First-principles data

We ran r²SCAN+rVV10 on the reaction Ru(chd)(CO)3 → Ru(chd)(CO)2* + CO* (Ru(chd)(CO)3 = tricarbonyl(1,3-cyclohexadiene)ruthenium) at a full inhibitor layer of aniline (bound by aniline → C6H6N* + ½ H2; 1.9 per nm²) on bare (0001) face of ruthenium (1.57 nm² cell) (remark: not checked against measurements) and found that its energy of the adsorbed products relative to the separated reactants is -4.47 eV. We ran rev-vdW-DF2//r²SCAN+rVV10 on the reaction Ru(tmm)(CO)3 → Ru(tmm)(CO)2* + CO* (Ru(tmm)(CO)3 = tricarbonyl(trimethylenemethane)ruthenium) on bare (110) face of molybdenum (1.12 nm² cell) (remark: not checked against measurements) and found that its reaction energy to the adsorbed products relative to the separated reactants (annealed surface) is -5.24 eV. We ran HSE06-D3(BJ)//r²SCAN+rVV10 on the reaction O-H* + Ru(tmm)(CO)3 → O-Ru(CO)3(tmm·H)* (Ru(tmm)(CO)3 = tricarbonyl(trimethylenemethane)ruthenium) at a full inhibitor layer of (3-aminopropyl)triethoxysilane (bound by APTES + H* → SiC7H18NO2* + C2H6O; 1.4 per nm²), less one molecule per cell, on amorphous SiO2 film surface with an areal OH density of 4.1/nm² (1.45 nm² cell) (remark: not checked against measurements; one patch of a glass that a learned potential made; the slab has a lower form) and found that its energy of the adsorbed products relative to the separated reactants is -0.79 eV.